amorphous mixed oxide of indium, gallium and zinc in the atomic proportions 3:2:1, H atom (neighbours Ga at 1.60 Å (which has 3 O), Zn at 2.24 Å (4 O); nearest O at 2.53 and 2.54 Å) at an O vacancy with one H 2.0 Å away (charge -1; as H on metal; the missing O was bonded to 3 In and 1 Ga; the metals nearest to the vacant site are Ga at 1.8 Å, In at 1.8 Å, In at 2.2 Å, In at 2.4 Å and Ga at 3.8 Å)
functional: LAK on r2SCAN geometries
remark: such values missed their lab check, which had only other elements; a learned potential made the glass; it may ionize in a larger cell; metals trap two of the electrons, and in HSE06 such forms are almost never as stable as charge +1
²H quadrupolar coupling constant (C_Q): 0.071 MHz
asymmetry parameter of the nuclear quadrupole interaction: 0.10